Computed values

DFT (r2SCAN) run on rhodochrosite (MnCO3) (space group R-3c), +2% uniaxial strain along [0001] finished: mean transverse strain = -0.476 %
DFT (r2SCAN) run on Ca1 Ge2 Rh3 (space group P6/mmm), -3% axial strain in the [0001] direction finished: mean transverse strain = 1.201 %
DFT (r2SCAN) run on Ga1 N2 Ni1 Ti4 (space group P-6m2), -1.5% axial strain in the [1-100] direction finished: mean transverse strain = 0.435 %
DFT (r2SCAN) run on InGa5AsSb5 (space group P3m1), +2.4% uniaxial strain along [0001] finished: mean transverse strain = -0.397 %
DFT (r2SCAN) run on Zr4Ru2NiGa (space group R-3m), +1.6% uniaxial strain along [0001] finished: mean transverse strain = -0.599 %
DFT (r2SCAN) run on Cu2 Ge1 V1 (space group I4/mmm), -1% axial strain in the [110] direction finished: mean transverse strain = 0.301 %
hybrid DFT (HSE06) run on epsilon-indium sulphide, +1.5% axial strain in the [0001] direction finished: mean transverse strain = -0.386 %
r2SCAN+D3(BJ) run on nevskite (bismuth monoselenide), +0.75% axial strain in the [1-100] direction finished: mean transverse strain = -0.295 %
DFT (r2SCAN) run on Ag2 As2 Ca1 Li2 (space group R-3m), +0.75% axial strain in the [0001] direction finished: mean transverse strain = -0.054 %
DFT (r2SCAN) run on Nb1 Ru3 (space group I4/mmm), -3.6% axial strain in the [001] direction finished: mean transverse strain = 1.393 %
DFT (r2SCAN) run on dihafnium nitride (space group I41/amd), +2.4% axial strain in the [110] direction finished: mean transverse strain = -0.756 %
hybrid DFT (HSE06) run on chalcopyrite silver aluminum diselenide (space group I-42d), +0.8% axial strain in the [110] direction finished: mean transverse strain = -0.250 %
DFT (r2SCAN) run on ordered Hg0.8Zn0.2Se0.2Te0.8 (space group R3m), -0.5% axial strain in the [0001] direction finished: mean transverse strain = 0.155 %
DFT (r2SCAN) run on Pt2 Sn1 Y1 (space group P63/mmc), -1.5% axial strain in the [1-100] direction finished: mean transverse strain = 0.547 %
hybrid DFT (HSE06) run on 15R-zinc(II) sulfide, +0.75% axial strain in the [0001] direction finished: mean transverse strain = -0.091 %
DFT (r2SCAN) run on Be2HgZn2Se5 (space group R3m), +0.75% uniaxial strain along [11-20] finished: mean transverse strain = -0.215 %
DFT (r2SCAN) run on Ga5 In2 P7 (space group R3m), +3% axial strain in the [0001] direction finished: mean transverse strain = -0.540 %
r2SCAN+D3(BJ) run on 1T-silicon ditelluride, -1.5% axial strain in the [11-20] direction finished: mean transverse strain = 0.542 %
DFT (r2SCAN) run on Sc4PdPt2Ga (space group R-3m), +0.75% uniaxial strain along [0001] finished: mean transverse strain = -0.224 %
DFT (r2SCAN) run on Pt4 Ru5 (space group I4/mmm), +1% axial strain in the [110] direction finished: mean transverse strain = -0.292 %
DFT (PBEsol) run on Co1 Ni5 Pd1 Pt1 (space group P4/mmm), +1% axial strain in the [110] direction finished: mean transverse strain = -0.345 %
DFT (r2SCAN) run on tetragonal yttrium dicarbide, -2% axial strain in the [110] direction finished: mean transverse strain = 0.285 %
DFT (r2SCAN) run on Fe1 O6 Pb2 Zn1 (space group R3), -1.5% axial strain in the [0001] direction finished: mean transverse strain = 0.413 %
DFT (r2SCAN) run on hexagonal tungsten monocarbide, +3% axial strain in the [11-20] direction finished: mean transverse strain = -0.655 %